rock-salt KBr was studied in PBEsol, where its optical birefringence (extraordinary minus ordinary) equals 0.000.
CsRb2Cl3 (space group P-3m1) was studied in PBEsol, where its optical birefringence (extraordinary minus ordinary) equals 0.001.